Computed values

Within r2SCAN meta-GGA, AuCRhSr2 (P4/mmm) is found to have a reflectance at 450 nm of 38 %, a reflectance at 550 nm of 51 %, a reflectance at 633 nm of 51 % and a reflectance at 650 nm of 51 %.

Within r2SCAN meta-GGA, ScRhIn2 (Cmcm) is found to have a reflectance at 450 nm of 56 %, a reflectance at 550 nm of 55 %, a reflectance at 633 nm of 54 % and a reflectance at 650 nm of 55 %.

CoNi2ZnN (P4/mmm) was studied in r2SCAN meta-GGA, where its reflectance at 450 nm equals 36 %, its reflectance at 550 nm equals 40 %, its reflectance at 633 nm equals 44 % and its reflectance at 650 nm equals 45 %.

Within r2SCAN meta-GGA, BaCuSn2Zn (I-4m2) is found to have a reflectance at 450 nm of 54 %, a reflectance at 550 nm of 55 %, a reflectance at 633 nm of 47 % and a reflectance at 650 nm of 47 %.

As3NiZr5 (P6_3/mcm) was studied in r2SCAN meta-GGA, where its reflectance at 450 nm equals 44 %, its reflectance at 550 nm equals 52 %, its reflectance at 633 nm equals 52 % and its reflectance at 650 nm equals 52 %.

Within r2SCAN meta-GGA, La2Rh3Sn4Zn (P-4m2) is found to have a reflectance at 450 nm of 40 %, a reflectance at 550 nm of 48 %, a reflectance at 633 nm of 53 % and a reflectance at 650 nm of 54 %.

Au2In3Sr2 (C2/m) was studied in r2SCAN meta-GGA, where its reflectance at 450 nm equals 60 %, its reflectance at 550 nm equals 64 %, its reflectance at 633 nm equals 64 % and its reflectance at 650 nm equals 65 %.

Within r2SCAN meta-GGA, Ni2SbSnTi2 (I-42d) is found to have a reflectance at 450 nm of 52 %, a reflectance at 550 nm of 51 %, a reflectance at 633 nm of 50 % and a reflectance at 650 nm of 50 %.